{"compound": "monoclinic ordered Sr0.2Ca0.8Se", "space_group": "C2/m, No. 12", "method": "r2SCAN+rVV10", "pressure coefficient of the band gap dE_g/dP [meV/GPa]": -45.5, "calculated V(dE_g/dV) [eV]": 2.37, "calculated direct-gap volume deformation potential aV [eV]": 1.43, "hydrostatic bulk modulus [GPa]": 52.2}
{"compound": "monoclinic AgRhF6", "space_group": "P21/c, No. 14", "method": "r2SCAN", "pressure coefficient of the band gap dE_g/dP [meV/GPa]": 3.1, "calculated V(dE_g/dV) [eV]": -0.08, "calculated direct-gap volume deformation potential aV [eV]": 0.40, "d(log moment)/d(log volume)": -0.01, "hydrostatic bulk modulus [GPa]": 26.8}
{"compound": "trigonal Sr3Cr2MoO9", "space_group": "P-3m1, No. 164", "method": "r2SCAN+U", "pressure coefficient of the band gap dE_g/dP [meV/GPa]": -17.7, "calculated V(dE_g/dV) [eV]": 3.00, "calculated direct-gap volume deformation potential aV [eV]": 2.71, "d(log moment)/d(log volume)": 0.36, "hydrostatic bulk modulus [GPa]": 170}
{"compound": "monoclinic GaWMoO6", "space_group": "Pc, No. 7", "method": "r2SCAN+U", "pressure coefficient of the band gap dE_g/dP [meV/GPa]": -7.1, "calculated V(dE_g/dV) [eV]": 1.72, "calculated direct-gap volume deformation potential aV [eV]": -0.25, "d(log moment)/d(log volume)": 0.35, "hydrostatic bulk modulus [GPa]": 241}
{"compound": "triclinic BaAg2SnTe3Se", "space_group": "P1, No. 1", "method": "r2SCAN+rVV10", "pressure coefficient of the band gap dE_g/dP [meV/GPa]": -90.5, "calculated V(dE_g/dV) [eV]": 2.60, "calculated direct-gap volume deformation potential aV [eV]": 2.60, "hydrostatic bulk modulus [GPa]": 28.7}
{"compound": "ZnCrSnF6", "space_group": "Cc", "method": "r2SCAN+U", "pressure coefficient of the band gap dE_g/dP [meV/GPa]": -47.0, "calculated V(dE_g/dV) [eV]": 1.15, "calculated direct-gap volume deformation potential aV [eV]": 1.15, "d(log moment)/d(log volume)": 0.01, "hydrostatic bulk modulus [GPa]": 24.5}
{"compound": "monoclinic C3H6NNaO4", "space_group": "P21/c, No. 14", "method": "r2SCAN+rVV10", "pressure coefficient of the band gap dE_g/dP [meV/GPa]": -66.9, "calculated V(dE_g/dV) [eV]": 1.62, "calculated direct-gap volume deformation potential aV [eV]": 1.54, "hydrostatic bulk modulus [GPa]": 24.2}
{"compound": "CaCO3", "space_group": "P321", "method": "r2SCAN", "pressure coefficient of the band gap dE_g/dP [meV/GPa]": 24.8, "calculated V(dE_g/dV) [eV]": -2.00, "calculated direct-gap volume deformation potential aV [eV]": -0.88, "hydrostatic bulk modulus [GPa]": 80.5, "experimental value": "CaCO3 (calcite, R-3c): bulk modulus 70.2 GPa (isotropic average, wave velocity)"}
{"compound": "trigonal YTiSbO6", "space_group": "P312, No. 149", "method": "r2SCAN", "pressure coefficient of the band gap dE_g/dP [meV/GPa]": 15.2, "calculated V(dE_g/dV) [eV]": -2.36, "calculated direct-gap volume deformation potential aV [eV]": -1.60, "hydrostatic bulk modulus [GPa]": 156}
{"compound": "rhombohedral TeSe2", "space_group": "R-3m, No. 166", "method": "r2SCAN+rVV10", "pressure coefficient of the band gap dE_g/dP [meV/GPa]": -97.7, "calculated V(dE_g/dV) [eV]": 2.56, "calculated direct-gap volume deformation potential aV [eV]": 3.89, "hydrostatic bulk modulus [GPa]": 26.2}
{"compound": "orthorhombic PdSnS", "space_group": "Pca21, No. 29", "method": "r2SCAN", "pressure coefficient of the band gap dE_g/dP [meV/GPa]": 20.2, "calculated V(dE_g/dV) [eV]": -2.11, "calculated direct-gap volume deformation potential aV [eV]": 0.24, "hydrostatic bulk modulus [GPa]": 104}
{"compound": "trigonal CBTS", "space_group": "P3121, No. 152", "method": "r2SCAN", "pressure coefficient of the band gap dE_g/dP [meV/GPa]": 45.8, "calculated V(dE_g/dV) [eV]": -2.70, "calculated direct-gap volume deformation potential aV [eV]": -2.65, "hydrostatic bulk modulus [GPa]": 59.0}
{"compound": "tetragonal Ba5Bi3O", "space_group": "I4/mcm, No. 140", "method": "r2SCAN+rVV10", "pressure coefficient of the band gap dE_g/dP [meV/GPa]": -7.6, "calculated V(dE_g/dV) [eV]": 0.22, "calculated direct-gap volume deformation potential aV [eV]": 0.22, "d(log moment)/d(log volume)": 0.35, "hydrostatic bulk modulus [GPa]": 28.8}
{"compound": "beta-zinc phosphate", "space_group": "P21/c, No. 14", "method": "r2SCAN", "pressure coefficient of the band gap dE_g/dP [meV/GPa]": 28.4, "calculated V(dE_g/dV) [eV]": -2.35, "calculated direct-gap volume deformation potential aV [eV]": -1.66, "hydrostatic bulk modulus [GPa]": 82.6}
{"compound": "orthorhombic Cs3FeSe3", "space_group": "Cmce, No. 64", "method": "r2SCAN+rVV10", "pressure coefficient of the band gap dE_g/dP [meV/GPa]": -16.7, "calculated V(dE_g/dV) [eV]": 0.29, "calculated direct-gap volume deformation potential aV [eV]": 0.29, "d(log moment)/d(log volume)": 0.13, "hydrostatic bulk modulus [GPa]": 17.3}
{"compound": "orthorhombic FeSeS", "space_group": "Pmn21, No. 31", "method": "r2SCAN", "pressure coefficient of the band gap dE_g/dP [meV/GPa]": 6.4, "calculated V(dE_g/dV) [eV]": -0.88, "calculated direct-gap volume deformation potential aV [eV]": -1.99, "hydrostatic bulk modulus [GPa]": 138}